Simulation summary

| compound | system | method | remark | result |
|---|---|---|---|---|
| rutile TiO2 with 1 Al for Ti and 1 F for O in 8 formula units | lowest arrangement found, (110) film at 0% biaxial strain, space group Cm | r2SCAN+rVV10 | not checked against measurements | mean bond length of Al 1.902 Å; shortest bond of Al 1.882 Å; effective coordination number of Al 6; largest displacement of Al from its ideal site 0.03 Å; mean bond length of Ti 1.940 Å; shortest bond of Ti 1.793 Å |
| Si–Ge bond oxidation by peracetic acid (PAA) in water for the Si(OSiH<sub>3</sub>)<sub>2</sub>(GeH<sub>3</sub>)-GeH<sub>3</sub> cluster model of SiGe beneath its native oxide | multistep oxidation in 1 M etchant with 3 extra explicit solvent waters | ωB97M-V/SMD//B3LYP-D4 | this method missed its lab check; the change with temperature is unreliable; ωB97M-V's barriers for Ge and SiGe are far above those from measured etch rates | Gibbs energy barrier at 80 °C (largest rise from the reactants or any minimum reached first) 91.4 kJ/mol; log10 of the Eyring rate per bond in s⁻¹ (80 °C, 1 mol/L of etchant) -0.7 |
| gaseous CH2CHO | name: vinoxy radical | ωB97M-V without VV10//ωB97X-D3(BJ) | - | dipole moment 3.05 D |
| bare CoSi2(111), ending in a Si-Co-Si trilayer | S atom (bonded to O and 2 Cl, and to Co of the surface) of intact adsorbed SOCl2, coverage 0.91 per nm² | RPBE ΔSCF on r2SCAN+rVV10 geometries | its lab check passed, but had no case like this; at best metastable, as a reacted form is lower | core-level S 2p3/2 binding energy (from the Fermi level, calibrated to one measured line) 165.41 eV |
| aqueous cleavage of the Si-Si bond of SiH2(OH)-SiH2PH2 (a cluster model of phosphorus-doped silicon) by water | extra explicit H2O: 3, medium: pure water, mechanism: direct with no adduct | B3LYP-D4/C-PCM | this method missed its lab check | Gibbs energy rise at 25 °C (between the two points that set ωB97M-V's barrier) 114.9 kJ/mol |
| C54 TiSi2(001) with one surface Ti vacancy per cell | 157 Å² surface cell, with a the shortest axis and c the longest | LAK + Boltzmann transport | the same calculation in r2SCAN missed its lab check on pure metals; the bare face reconstructs in this cell | diffuseness 1 - p of electron scattering (share of drift momentum lost, 0 if specular) 0.713; added resistivity times thickness per surface of a thick film (averaged over current directions) 11.67 μΩ cm nm; added resistivity times thickness per surface of a thick film (current along [100]) 12.52 μΩ cm nm; added resistivity times thickness per surface of a thick film (current along [010]) 10.81 μΩ cm nm; diffuse-scattering cross-section per defect 70.2 Å²; rise in resistivity times thickness over the clean surface's, scaled to one defect per nm² 11.48 μΩ cm nm |
| reaction Ti(N(CH3)2)2Cl* + AlH(CH3)2Cl* → Ti(N(CH3)2)2(CH3)Cl* + AlH(CH3)Cl* on Al-terminated Al3Ti(110) | - | harmonic transition-state theory on rev-vdW-DF2 | this method missed its lab check on barriers | log10 of the forward rate constant in s⁻¹ (200 °C, per site at unit coverages) 2.1; log10 of the forward rate constant in s⁻¹ (300 °C, per site at unit coverages) 3.7; log10 of the forward rate constant in s⁻¹ (400 °C, per site at unit coverages) 4.8; log10 of the backward rate constant in s⁻¹ (300 °C, per site at unit coverages) 5.8 |
| monoclinic hafnium dioxide | substitutional copper on the hafnium site, total magnetic moment 1 μB for q = 0 and 2 μB for q = -1, metastable configuration at q = -1 | HISS | the same atoms are lower as another defect | mass-weighted displacement ΔQ between the charge states (0/-1) 2.30 amu^½ Å; largest displacement of an atom between the charge states (0/-1) 0.18 Å |